DFT results

Nb5Cd (Cmmm) | PBEsol | lowest optical phonon at the zone centre (negative if imaginary) 95.62 cm⁻¹
Be2Zn5S4Se3 (R3m) | PET-MAD-S 1.6 (machine-learned potential) | lowest optical phonon at the zone centre (negative if imaginary) 36.54 cm⁻¹
BaSbH (P1) | SevenNet-0 (machine-learned potential) | lowest optical phonon at the zone centre (negative if imaginary) 60.34 cm⁻¹
Pt3Co4Ni (Pm) | MACE-MPA-0 (machine-learned potential) | lowest optical phonon at the zone centre (negative if imaginary) 78.66 cm⁻¹